{"formula": "YRu4Pb6", "sg": "I-42m, #121", "xc": "r2SCAN", "mean atomic volume [Å³/atom]": 22.8}
{"formula": "YbPdAs", "sg": "P-62m, #189", "case": "6 GPa", "xc": "r²SCAN-L", "mean atomic volume [Å³/atom]": 18.1}
{"formula": "GeAs2Te4", "sg": "R-3m, #166", "xc": "rev-vdW-DF2", "mean atomic volume [Å³/atom]": 27.8}
{"formula": "infinite-layer LaNiO2", "case": "+1.6% strain applied along the [001] axis", "xc": "HISS", "mean atomic volume [Å³/atom]": 13.3}
{"formula": "Ca4AsS2Cl", "sg": "I4/mmm", "xc": "PET-OMAD-S (machine-learned potential)", "mean atomic volume [Å³/atom]": 23.5}
{"formula": "UCo4Sn", "sg": "F-43m, #216", "case": "+1.5% strain applied along the [111] axis", "xc": "PET-OMat-S (machine-learned potential)", "mean atomic volume [Å³/atom]": 14.1}
{"formula": "FrCsAu6Se4", "sg": "C2/m, #12", "xc": "HSE06", "mean atomic volume [Å³/atom]": 34.9}
{"formula": "KBa2BiO5", "sg": "Immm", "case": "-0.5% biaxial strain in the (010) plane", "xc": "PBEsol", "mean atomic volume [Å³/atom]": 18.4}
{"formula": "Zn3Ga3Si2TaO14", "sg": "P321, #150", "xc": "PBEsol", "mean atomic volume [Å³/atom]": 11.0}
{"formula": "Nb4W", "sg": "I4/m, #87", "xc": "GAM", "mean atomic volume [Å³/atom]": 17.7}
{"formula": "Pt3HgIn2", "sg": "P4/mmm, #123", "xc": "r2SCAN", "mean atomic volume [Å³/atom]": 17.8}
{"formula": "NbVTi4Si2C8", "sg": "Pm, #6", "xc": "HSE06", "mean atomic volume [Å³/atom]": 12.1}